Calculated properties

ordered CuIn0.5Al0.5Se2 (space group I-42m, no. 121) by PET-OMat-S (machine-learned potential) => formation energy -0.53 eV per atom
BSi2P (space group I-42d), (110) surface, 12.3 Å film by HSE (remark: doubtful: the k-mesh, or the interpolation on it, may be too coarse) => computed band gap 0.00 eV
In1 O1 Y3 (space group P63/mmc, no. 194), S-for-O substitution, 1 of 6 replaced by r²SCAN => substitution energy 2.95 eV
Cd4 S4 Se3 Zn3 (space group R3m, no. 160), P-for-S substitution (site 3 of 4), 1 of 12 replaced by GGA-PBEsol (remark: doubtful: it relaxed to a cell whose proportions differ from the given one's by over 8%) => net spin moment of the cell 0.165 μB, largest spin moment on one atom 0.034 μB
As1 Bi1 Ca2(110) slab (space group P4/mmm, no. 123), d_slab = 12.5 Å by r²SCAN+SOC => work function 3.63 eV
lanthanum titanium trioxide(001) slab (space group C2/m, no. 12), d_slab = 17.5 Å by MGGAC => density of states within about 0.2 eV of the Fermi level 0.273 states/eV per atom
Ir1 Ni3 Sc2 (space group R-3m, no. 166) by BLYP => density of states within about 0.4 eV of the Fermi level 0.880 states/eV per atom
C6 Cu1 Fe1 K2 N6 (space group P-1, no. 2) by HSE (remark: doubtful) => computed widest gap near the Fermi level 3.370 eV
C1 N1 Nb2 (space group P63/mmc, no. 194) by r²SCAN+SOC => density of states within about 0.2 eV of the Fermi level 0.355 states/eV per atom
C2 Nb1 Ti1(110) slab (space group P4/mmm, no. 123), d_slab = 4.4 Å by r²SCAN => mean distance to the nearest neighbour 2.130 Å, distance between the film's outermost nuclei 2.245 Å, shortest distance between two atoms 2.128 Å
strontium peroxide (space group Immm, no. 71) by HSE06+BSE => binding energy of the lowest direct exciton 2.053 eV
ordered Mg0.5Zn0.5S0.75Te0.25 (space group P3m1, no. 156), neutral Zn interstitial, 32 atoms per supercell by HSE => computed gap between filled and empty levels 0.017 eV